Computed values

Formula; Functional; Remark; Activation energy including any defect formation (along [310]) [eV]; Activation energy including any defect formation (along [-130]) [eV]; Activation energy in the easiest direction minus the bulk's [eV]
Cu self-diffusion along the Σ5 (001) twist grain boundary in fcc Cu; r2SCAN meta-GGA; this method missed its lab check; 0.81; 0.83; -1.15